{"formula": "(108)-oriented tetragonal Fe8Co7Ni surface", "sg": "No. 123", "xc": "r²SCAN", "E_surf [J/m^2]": 2.53}